We ran PET-OMat-S (machine-learned potential) on MoIrCuAl6 [I4mm] and found that its compression modulus is 106 GPa.

We ran SevenNet-l3i5 (machine-learned potential) on HgAlInTe₂Se₂ [C2, #5] and found that its atomic volume is 32.1 Å3/atom.

When BiTaO4 [Pmn21] is calculated with GGA-PBEsol, the enthalpy of formation is -2.12 eV per atom.

When Cs₂Ag₄Cl₄IBr [Pm, #6] ([001] axis strained uniaxially by -0.8%) is calculated with GGA-PBEsol, the strain-induced change in total energy is 0.031 meV/atom and the uniaxial stress (tension positive) is -0.035 GPa.

When TlInS₃ [R3m, #160] is calculated with LDA (remark: without LO-TO splitting), the maximum zone-center phonon frequency (no LO-TO splitting) is 270 cm⁻¹.

When In₂BP₂As [Imm2, #44] is calculated with GGA-PBE, the atomic volume is 21.5 Å3/atom.

We ran PET-OMAD-S (machine-learned potential) on Sn₂GeSe₃ [P3̄m1, #164] and found that its enthalpy of formation is -0.37 eV per atom.

When Al₂B₃N₅ [R3m, #160] ([0001] axis strained uniaxially by +3%) is calculated with GGA-PBEsol, the atomic volume is 7.8 Å3/atom.

We ran PBE+D4 on Zn₂SeTe [P4̄m2, #115] and found that its atomic volume is 25.4 Å3/atom.

We ran SCAN on PbGa [R-3m] and found that its calculated energy band gap is 0.00 eV.

When cubic SrMoO3 [Pm-3m] (at 2 GPa) is calculated with GGA-PBEsol, the atomic volume is 12.2 Å3/atom.

When TaNb₃N₄ [P3m1, #156] is calculated with GGA-PBE, the cell parameter a is 3.178 angstrom, the c is 12.07 angstrom, the crystallographic density Dx is 8.111 g/cm3 and the mean distance to the closest neighbouring atom is 1.982 angstrom.